DFT results

* hexagonal TaTi2N3 in P63mc, hexagonal, constrained to the TaW2N3 lattice: SCAN net spin moment 0.18 μB/atom
* trigonal GeBi4Te7 in P-3m1, trigonal: optB88-vdW min. optical phonon freq. at Γ (imag. as negative) -28.59 cm^-1
* tetragonal TaNbMo2 in P4/mmm, tetragonal: PET-OMAD-S (machine-learned potential) shear modulus (VRH average) 54.88 GPa, isotropic Young's modulus in the Voigt–Reuss–Hill (VRH) scheme 151.4 GPa, single-crystal elastic constant C11 319.4 GPa, single-crystal elastic constant C12 152.5 GPa, single-crystal elastic constant C13 152.5 GPa, single-crystal elastic constant C33 320.9 GPa
* orthorhombic MgCd2S2Se in Imm2, orthorhombic: GGA-PBEsol shear modulus (VRH average) 16.63 GPa, isotropic Young's modulus in the Voigt–Reuss–Hill (VRH) scheme 45.44 GPa, ν_VRH 0.367, polycrystalline P-wave velocity 4.277 km/s, transverse sound velocity vt of the polycrystalline aggregate 1.963 km/s
* Ca2MgTe3 in P-3m1: evGW0@r²SCAN computed lowest direct band-gap energy E_dir 4.064 eV
* GaBP2 in P-4m2: PBEsol on HSE06 bands+SOC electron mobility averaged over all directions at 300 K 1309 cm²/(V s), c-axis electron mobility at 300 K 1949 cm²/(V s), hole mobility at 300 K averaged over x, y and z 729.5 cm²/(V s), μh in the basal plane at 300 K 687.8 cm²/(V s)
* rhombohedral Ba2AuCu in R3m, rhombohedral, +2.4% [1-100] uniaxial strain: LDA computed energy gap 0.00 eV
* In5Ga2As3P4 in R3m: PET-MAD-S 1.6 (machine-learned potential) bulk modulus 63 GPa
* hexagonal AuInSn in P63mc, hexagonal: r²SCAN ρλ product along [001] 11.81 10⁻¹⁶ Ω m²
* hexagonal SrAl2P2 in P63/mmc, hexagonal: LDA computed energy gap 0.00 eV
* ScPd2Cu in P4/mmm: PET-OMAD-S (machine-learned potential) shear modulus (VRH average) 65.48 GPa, isotropic Young's modulus in the Voigt–Reuss–Hill (VRH) scheme 170.5 GPa, single-crystal elastic constant C11 210.5 GPa, single-crystal elastic constant C12 110.0 GPa, single-crystal elastic constant C13 111.3 GPa, single-crystal elastic constant C33 203.2 GPa
* cubic Na3SeO4F in P-43m, cubic: HSE06+BSE binding energy Eb of the lowest-energy direct exciton 2.627 eV, first bright exciton energy EX 5.047 eV, n_BSE(589 nm) 1.628
* tetragonal Sn2GeSi5 in P-42m, tetragonal: PET-MAD-S 1.6 (machine-learned potential) (remark: without LO-TO splitting) highest optical phonon frequency at Γ 438 cm^-1
* monoclinic Pd2SiGe2 in Cm, monoclinic: HSE V/N 17.5 Å³ per atom
* CdI2-type tin diselenide, +2.25% [1-100] uniaxial strain: PET-MAD-S 1.6+D3(BJ) (machine-learned potential) total energy per atom referenced to zero strain 3.596 meV per atom, uniaxial stress (+ tensile, − compressive) 1.915 GPa
* Cd2InPN4 in Pmn21: r²SCAN ρ_calc 6.608 g/cc, nearest-neighbor distance averaged over all atoms 1.860 Å, cell length a 6.474 Å, lattice constant b 6.011 Å, unit-cell parameter c 5.510 Å, average nearest-neighbor distance around Cd (CN = 4) 2.249 Å
* orthorhombic TaMoSi in Ima2, orthorhombic: AM05 near-Fermi-level density of states (DOS, window half-width ≈ 0.2 eV) 0.796 states/eV per atom
* tetragonal Ga2SiS in I-42d, tetragonal, +1% [100] uniaxial strain: GGA-PBEsol static dielectric constant κ 15.8
* tetragonal Hf3ZrGe4Sb4 in I4mm, tetragonal: MS1 V/N 20.4 Å³ per atom
* orthorhombic CaSn2Pb2S5 in Imm2, orthorhombic: GGA-PBEsol ω_max(Γ) of the simulation cell 247.7 cm^-1
* tetragonal RbLiWO4 in I-4, tetragonal: GGA-PBEsol heat of formation -2.26 eV per atom
* chalcopyrite silver aluminum selenide, +1% [100] uniaxial strain: r²SCAN static dielectric constant κ 8.5
* cubic MgLa3O in Pm-3m, cubic: GGA-PBEsol cell length a 5.044 Å, ρ_calc 5.913 g/cc, nearest-neighbor distance averaged over all atoms 2.731 Å
* Li2MgTiSe4 in I-4: r²SCAN V/N 24.9 Å³ per atom